* Ti2NbV2Fe (space group C2/m), -3% biaxial strain in the (100) plane: HSE06 (remark: without LO-TO splitting) highest zone-center phonon 412 cm⁻¹